With DFT-PBEsol, we obtain for monoclinic Mg2Si2PSb3 (space group C2, #5) (remark: doubtful) a total (electronic + ionic) dielectric constant of 14.6.